Simulation summary

CuKO2 [Pnma]
functional: r2SCAN+U
bulk modulus: 37 GPa

Ga3IrO6 [P21/m]
functional: DFT-r2SCAN
net magnetic moment: 0.00 μB/atom

Li2Ba2(O2)3 [P-1]
functional: DFT-r2SCAN
density: 4.63 g/cm³
energy above competing phases: 65 meV/atom
cohesive energy: 4.23 eV/atom

(20-1)-oriented WAlO4 surface [C2/m], against: TiO2
functional: HSE06, as a correction to r2SCAN+rVV10
ionisation energy by HSE06: 7.80 eV
electron affinity by HSE06: 5.45 eV

(1-10)-oriented WNb11Ga3MnO36 surface [P1]
functional: DFT-r2SCAN
surface energy: 0.68 J/m2

Zr4Ni4SnGe3 [P-43m], (111) surface, no spin
functional: r2SCAN+rVV10
surface energy: 2.21 J/m2

NiCo3Y2 [R-3m], H_{i} center
functional: DFT-r2SCAN
binding energy of one added H atom: 0.11 eV
volume that one added H atom takes up: 4.2 Å³
change of the cell's net moment with one H atom added: -0.29 μB
net moment lost on adding one H atom: 0.29 μB

Ni25Lu3 [P3m1]
functional: DFT-r2SCAN
density: 9.69 g/cm³
energy above competing phases: 40 meV/atom
cohesive energy: 4.77 eV/atom
states at Fermi level: 1.05 per eV per atom

AlB2-type TaB2, compare: mixture
functional: RPBE against the same mixture relaxed again
energy in RPBE above the mixture of its competing phases: 57 meV per atom

MoWO6 [Pmn21]
functional: BEEF-vdW
net magnetic moment: 0.00 μB/atom

Li8Sn11SBr32 [C2/m]
functional: HSEsol
formation energy: -0.97 eV/atom

Ti16N19 [Fmmm]
functional: DFT-r2SCAN
share of the equilibrium shape on its main form of face: 91 %
flatness of the equilibrium shape: 19.70
elongation of the equilibrium shape: 1.19
sphericity of the equilibrium shape: 0.29

Ca2SeS [R3m]
functional: DFT-HSE06
theoretical least direct gap: 3.70 eV
theoretical band gap with spin-orbit coupling: 2.70 eV

Na4Al3Ge3O13H sodalite [R3c]
functional: DFT-HSE06
theoretical least direct gap: 5.35 eV
theoretical band gap with spin-orbit coupling: 5.34 eV

AgPHSF [P21/c]
functional: DFT-r2SCAN
formation energy: -0.76 eV/atom

(110)-oriented WP surface [I41md]
functional: DFT-r2SCAN
work function: 4.68 eV